[r2SCAN+rVV10] HfF4(100) slab, reaction Hf(OCH3)3* + F* → Hf vacancy + HfF(OCH3)3(g) at a top Hf atom (originally bonded to 6 F), in-plane supercell area: 1.52 nm2 (remark: not checked against measurements; a state may be metastable): desorption energy (E_des) of the etch product = 4.35 eV
[r²SCAN] zinc-blende ZnSe (space group F-43m), Sn on Se's site: Q_Bader(Sn), q = +4 = 0.93 e, Q_Bader(Sn), q = -2 = -0.31 e
[transition-state theory on optB88-vdW//r2SCAN+rVV10] clean W(110), reaction Si(nPr)Cl3 → SiC3H7Cl* + Cl* + Cl* (in which further bonds part too; Si(nPr)Cl3 = trichloro(propyl)silane), in-plane cell area 1.13 nm², pressure of the gas 10 Pa (remark: r2SCAN+rVV10 missed its lab check on sticking probabilities; a lower path may exist): decadic logarithm of the rate coefficient in s⁻¹ for reaction out of the adsorbed state at 250 °C = 8.2
[r²SCAN] zirconium carbide (ZrC) (space group No. 225), Ru diffusion via vacancies, occupying the C lattice site, associated with a missing C atom (remark: this method missed its lab check): activation energy for diffusion with a frozen-in vacancy concentration = 1.78 eV
[HSE06-D3(BJ)//r2SCAN+rVV10] amorphous Si3N4 film surface with NH2 and NH site densities of 4.3 and 4.3 nm⁻², respectively, reaction N-H* + SiHCl3 → N-SiCl3* + H2, 1.16 nm² periodic slab model (remark: r2SCAN+rVV10 missed its lab check on barriers; includes a surface proton's move; its edge-sharing tetrahedra may be unusually reactive; one patch of a glass that a learned potential made; other bonds change too; the slab has a lower form): surface reaction barrier starting from the adsorbed state = 0.99 eV
[ωB97M-V//ωB97X-D3(BJ)] CClI2⁺ → CClI⁺ + I (gas phase) (remark: not checked against measurements): 0 K dissociation energy = 2.66 eV
[harmonic transition-state theory on RPBE//rev-vdW-DF2] loss of one H atom from adsorbed AlH2(CH2CHCH2) to the Al/Co-terminated CoAl(110) surface, leaving AlH(CH2CHCH2)* and H*: log10 kf(200 °C) in s⁻¹ = 9.1, log10 kf(300 °C) in s⁻¹ = 9.5, log10 kf(400 °C) in s⁻¹ = 9.7, log10 kb (s⁻¹ per site, unit coverages) at 300 °C = 13.1, log10 of the probability of reaction per surface impingement from the gas at 300 °C = 0.0
[r2SCAN molecular dynamics] (2×1)-reconstructed Si(100) surface with one Cl per dimer atom, of which 1.7 per nm² are then replaced with F, recoil ejection of F from the surface, 6.889 eV F recoil perpendicular to and away from the surface, site 0.44 Å below the outermost atom, 1 F–Si surface bond, cell area 1.18 nm², 0 K, one run: height of the F atom above its initial position at 6.74 fs = 0.53 Å, height of the F atom above its initial position at 14.89 fs = 1.06 Å, height of the F atom above its initial position at 25.29 fs = 1.59 Å, height of the F atom above its initial position at 36.22 fs = 2.02 Å, height of the F atom above its initial position at 52.19 fs = 2.53 Å, height of the F atom above its initial position at 70.47 fs = 3.04 Å
[ωB97M-V//ωB97X-D3(BJ)] product complex of the gas-phase reaction HfI4 + Si(OCH3)(OSiH3)3 → Hf(OSi(OSiH3)3)I3 + CH3I, singlet; second reactant: a molecular model of a methoxy group; surface modeled: silica (remark: not checked against measurements): ΔH(298 K) relative to separated reactants = -119.0 kJ/mol
[DFT-LDA] Nd-doped tetragonal (P42/nmc) ZrO2 with Nd on 18.8% of cation sites and compensating vacancies on 4.69% of O sites, fully relaxed, single Zr26Nd6O61 SQS (remark: the same calculation in r2SCAN+rVV10 missed its lab check; the tetragonal cell is distorted, and is tetragonal only on average; nearer to cubic than to tetragonal): energy above the monoclinic phase = -108.4 meV per formula unit
[ωB97M-V//ωB97X-D3(BJ)] the gas-phase dissociative ionization e⁻ + BH(NHMe)2 → B(NHMe)2⁺ + H + 2 e⁻ (remark: not checked against measurements): reaction threshold energy from thermochemistry at 0 K = 9.87 eV
[GGA-PBEsol] diffusion of the Mo vacancy along the coincidence interface of tetragonal MoSi2(110) with β-Si3N4(0001), near-coincidence 3:1 cell, rotated through 29.9°, Si3N4 layer under 3.1% and 2.8% in-plane strain (remark: the same calculation in r2SCAN missed its lab check; an idealized interface): energy of the defect at the boundary minus that of the same defect in bulk MoSi2 = -1.67 eV